Calculated properties

Within HSE06, the vacancy–vacancy complex (VO–VO) in bixbyite Y2O3 (charge +1, spin 1/2, about C2 symmetry, nucleus: Y with 5 O at 2.18 to 2.30 Å, 3.62 Å from the atom with the most spin, mean of 2 alike) (remark: hardly checked against measurements for such a metal; the orbital term is left out, and may be large; the isotropic part lacks core polarization) is found to have an isotropic HFCC of ⁸⁹Y of -26.9 MHz and a ⁸⁹Y dipolar hyperfine coupling constant T (A∥ = A_iso + 2T) of -4.58 MHz.
A substitutional Y impurity at the In site (YIn) in bixbyite In2O3 (charge +1, spin 1/2, on the In site with 6 O at a mean 2.19 Å, about C2 symmetry, nucleus: Y with 6 O at 2.19 to 2.30 Å, part of the defect, 3.69 Å from the atom with the most spin) was studied in r²SCAN on HSE06 geometries (remark: the isotropic part lacks core polarization), where its isotropic HFCC of ⁸⁹Y equals 0.01 MHz and its ⁸⁹Y dipolar hyperfine coupling constant T (A∥ = A_iso + 2T) equals 0.07 MHz.
A substitutional Y impurity at the Si site (YSi) in β-Si3N4 (charge +1, spin 1, about Cs symmetry, nucleus: Y with 7 N at 2.20 to 2.91 Å, part of the defect, 4.05 Å from the atom with the most spin) was studied in HSE06 (remark: the isotropic part lacks core polarization), where its isotropic HFCC of ⁸⁹Y equals 0.25 MHz and its ⁸⁹Y dipolar hyperfine coupling constant T (A∥ = A_iso + 2T) equals -0.08 MHz.